Computed values

Compound & Symmetry & Method & Result \\
\hline
monoclinic Fe$_{2}$Mn$_{4}$Rb$_{3}$Sb$_{6}$ & C2/m & DFT-r2SCAN & net magnetization 0.00 Bohr magnetons per atom \\
tetragonal InLaBr$_{4}$ & I4$_{1}$/amd & DFT-HSE06 & computed minimum vertical gap between the valence and conduction bands 3.32 eV \\
orthorhombic BeLiBO$_{3}$ & C222$_{1}$ & DFT-HSE06 & computed minimum vertical gap between the valence and conduction bands 8.83 eV \\
cubic Sn$_{2}$Th$_{3}$Te$_{2}$ & I2$_{1}$3 & DFT-PBE & atomic volume 30.3 A^3/atom \\
monoclinic MoNbSr$_{2}$O$_{6}$ & P2$_{1}$/c & r2SCAN+U & maximum local moment m$_{max}$ 1.64 Bohr magnetons; μ_0M_s 0.00 T; energy by which FM order is favored over the best competing order -50 meV per magnetic atom \\
orthorhombic TaFeBa$_{4}$O$_{8}$ & Cmmm & r2SCAN+U & mass density 6.85 g cm⁻³; signed distance to the hull of all other phases (positive above) -37 meV per atom \\
monoclinic Sn$_{3}$BaS$_{4}$ & Pm & DFT-HSE06 & computed band gap E$_{g}$ 1.57 eV \\
tetragonal LiRbSiP$_{2}$ & P4$_{2}$22 & r2SCAN+rVV10 & net magnetization 0.00 Bohr magnetons per atom \\